Task: estimate the PET-OMat-S (machine-learned potential) result for CaCoMnGe2 (space group I-4m2).
Answer: energy of formation -0.40 eV/atom

Q: What does HSE06 hybrid DFT give for SrCuGe2Si (space group I4mm) (remark: doubtful: it includes the strain energy of another functional's geometry)?
A: The energy of formation is -0.29 eV/atom.

Q: What does PET-MAD-S 1.6 (machine-learned potential) give for YSc6InN8 (space group Cmmm)?
A: The energy of formation is -1.88 eV/atom.

Task: estimate the HSE06 hybrid DFT result for RaHfO3 (space group Pm-3m) (remark: doubtful: it includes the strain energy of another functional's geometry).
Answer: energy of formation -3.36 eV/atom

Q: What does PET-OMAD-S (machine-learned potential) give for RhCuAl4 (space group P3m1)?
A: The energy of formation is -0.14 eV/atom.

Q: What does HSE06 hybrid DFT give for TaPt (space group Cmcm) (remark: doubtful: it includes the strain energy of another functional's geometry)?
A: The energy of formation is -0.68 eV/atom.

Task: estimate the HSE06 hybrid DFT result for Si3Sb4 (space group Fd-3m) (remark: doubtful: it includes the strain energy of another functional's geometry).
Answer: energy of formation 0.43 eV/atom

Task: estimate the rMS-RPBEl result for Ti2Ag4Ni2B (space group I4/mmm) (remark: doubtful: it includes the strain energy of another functional's geometry).
Answer: energy of formation 0.20 eV/atom

Q: What does DFT (PBEsol) give for sodium nitrate (space group R32)?
A: The energy of formation is -1.05 eV/atom.
Measurements on NaNO3 (R-3c) find a formation enthalpy of -467.85 kJ/mol, or -0.96979 eV/atom (298 K).

Q: What does PET-OMat-S (machine-learned potential) give for Pd2CdCu3 (space group P4/mmm)?
A: The energy of formation is -0.09 eV/atom.

Task: estimate the PET-OMAD-S (machine-learned potential) result for Mg2CuGaSe4 (space group I-42m).
Answer: energy of formation -0.81 eV/atom

Task: estimate the r2SCAN meta-GGA result for MgScIrNi (space group F-43m).
Answer: energy of formation -0.61 eV/atom

Task: estimate the PET-OMat-S (machine-learned potential) result for Ca4TeSBr2 (space group P2/m).
Answer: energy of formation -1.63 eV/atom

Q: What does WC give for Pd6Ge2S (space group P-62m) (remark: doubtful: it includes the strain energy of another functional's geometry)?
A: The energy of formation is -0.42 eV/atom.

Q: What does DFT (PBEsol) give for ordered Sr0.75Ca1.25NF (space group Cm)?
A: The energy of formation is -2.02 eV/atom.

Task: estimate the HSE06 hybrid DFT result for Tl3In5S4 (space group P3m1).
Answer: energy of formation -0.33 eV/atom